DFT results

Ta2VRu5 [Pbam], neutral V vacancy, 32-atom cell, from the pure elements | DFT-PBEsol | formation energy 3.4 eV
trigonal CdZn2S2Te [P3m1, no. 156], neutral antisite Zn on the Cd sublattice (ZnCd), pure-element reservoirs, 24-atom supercell | DFT (LDA) (remark: doubtful: it includes the strain energy of another functional's geometry) | formation energy -0.1 eV
C15 ZrFe2, neutral Fe vacancy (VFe), Fe-rich case, periodic cell with 24 atoms | PET-OMat-S (machine-learned potential) | formation energy 2.6 eV
monoclinic Sr3Au9Ag2 [C2/m, no. 12], neutral interstitial B atom (B_i), pure-element reservoirs, 28-atom supercell | MACE-MPA-0 (machine-learned potential) (remark: doubtful) | formation energy 1.5 eV
HfZrSbAs [P-6m2], neutral Sb-on-Zr antisite, 32-atom cell, from the pure elements | PET-MAD-S 1.6 (machine-learned potential) | formation energy 3.8 eV
hexagonal Mg14CuAl [P-6m2, no. 187], neutral Cu self-interstitial (Cu_i), pure-element reservoirs, 48-atom supercell | PET-OMat-S (machine-learned potential) | formation energy 0.2 eV
monoclinic TaNb4Si3 [C2/c, no. 15], neutral antisite Nb on the Ta sublattice (NbTa), pure-element reservoirs, 32-atom supercell | DFT-r2SCAN | formation energy -0.1 eV
MgLaPt [P31m], neutral C interstitial, 27-atom cell, from the pure elements | DFT-PBEsol | formation energy 1.4 eV